Calculated properties

Task: estimate the DFT (PBEsol) result for an isolated Ru adatom on Cu(111) with 25% Cr in the top layer (remark: the program warned about an electronic state; functionals disagree on its spin; the added element's arrangement is assumed).
Answer: energy change on exchange with a surface atom -0.781 eV

Task: estimate the r2SCAN+rVV10 result for an isolated Cu adatom on Al(111) with 25% Ge in the top layer (remark: the adatom is metastable, as it's lower once it enters or rearranges the surface; the added element's arrangement is assumed).
Answer: energy change on exchange with a surface atom -1.178 eV

Task: estimate the r2SCAN+rVV10 result for a lone Sn ad-atom on W(100) (remark: the slab's magnetism may be an artefact).
Answer: energy change on exchange with a surface atom 1.271 eV